{"compound": "Mn11ScB", "space_group": "P1", "method": "r2SCAN", "heat of formation [eV atom⁻¹]": 0.01}
{"compound": "Pt4PdLa", "space_group": "P-6m2", "method": "r2SCAN", "heat of formation [eV atom⁻¹]": -0.81}